Calculated properties

| Crystal | Space group | Theory | Remark | Energy of formation [eV per atom] |
|---|---|---|---|---|
| Ta6CN5 | P-31m | PET-MAD-S 1.6 (machine-learned potential) | - | -1.18 |
| CaZnGa3 | I-4m2 | AM05 | - | -0.39 |
| RbMgSbBr6 | P312 | PBEsol | - | -1.32 |
| ZrTiSnS6 | P3m1 | LDA | - | -1.24 |
| Hf2V3Cu | R-3m | MACE-MPA-0 (machine-learned potential) | - | 0.01 |
| Co4GaAlSn2 | Pmmm | r2SCAN | - | -0.03 |
| YPd3Ga4 | P4/mmm | HSE06 | - | -0.74 |
| MoRuSi | I4mm | r2SCAN+D3(BJ)-ATM | - | -0.41 |
| PtIrNi2Al4 | Pmm2 | MS2 | - | -0.79 |
| LaAl2B2 | P-3m1 | vdW-DF-cx | - | -0.18 |
| InGa3As3P | Pm | PBEsol | - | -0.28 |
| NaSrGaF6 | P312 | SCAN | doubtful: it includes the strain energy of another functional's geometry | -3.36 |
| HfZrRu2P2 | P-4m2 | PET-OMAD-S (machine-learned potential) | - | -0.64 |
| CsCl-type MoAl | - | LDA | - | 0.11 |
| BaLaPd6Au4 | Immm | r2SCAN | - | -0.60 |
| Cu2FeI4 | I-42m | LDA | - | -0.42 |
| MoZnAl2 | I-4m2 | LDA+SOC | - | -0.28 |
| NiIr3Co4 | C222 | RPA@PBEsol | doubtful: it includes the strain energy of another functional's geometry | 0.02 |
| RbNa2AuO2 | Pnnm | optB88-vdW | doubtful: it includes the strain energy of another functional's geometry | -1.29 |
| Cs2ZnGeCl6 | Fm-3m | PBEsol+D3(BJ) | - | -1.59 |
| CdPbGe2P4 | I-4 | HSE06 | - | 0.05 |
| TiCoPtCu | F-43m | RPA@PBEsol | doubtful: it includes the strain energy of another functional's geometry | -0.41 |
| Sr2BiTaO6 | R-3 | r2SCAN+D3(BJ)-ATM | - | -2.79 |
| In5PBi2Sb2 | R3m | MACE-MPA-0 (machine-learned potential) | - | -0.04 |
| NaAuHPS4 | P1 | r2SCAN | - | -0.48 |
| MnCoPtAu | Pmmm | r2SCAN | not the ground state | -0.25 |
| YIrInGa4 | P4/mmm | SevenNet-0 (machine-learned potential) | - | -0.53 |
| Mo2PtNi | I4/mmm | PBEsol | - | -0.16 |
| Sr4AsBiO | I4mm | r2SCAN+D3(BJ) | doubtful: it includes the strain energy of another functional's geometry | -1.83 |
| HgSbP | P3m1 | LDA | - | 0.09 |
| Hf2SiGeO8 | I-4m2 | r2SCAN+D3(BJ)-ATM | - | -3.15 |
| Rh7Sn | Fm-3m | r2SCAN | - | -0.14 |